DFT results

Q: What does HSE06 ΔSCF on r2SCAN+rVV10 geometries give for a C atom (in C7H10HfN; bonded to 2 H, N and Hf) of the adsorbed product of the step O-Hf(C5H5)(NMe2)2* → O-Hf(C5H5)(NMeCH2)* + HNMe2 (earlier: HfCp(NMe2)3 binds at O-H and loses NMe2 as HNMe2) on α-cristobalite SiO2(101) with 4.9 single silanols per nm² (coverage 0.61 per nm²) (remark: not checked against measurements; the product may have lower forms)?
A: The binding-energy shift of the C 1s photoelectron line from that of C with 3 H and one N as bonded neighbours in the gaseous HfCp(NMe2)3 precursor is -1.94 eV.